| Compound | Symmetry | Method | Formation enthalpy [eV atom⁻¹] |
|---|---|---|---|
| Sc2NbAlB8 | #191 | r²SCAN | -0.71 |
| Ti3GaH | #221 | r²SCAN | -0.45 |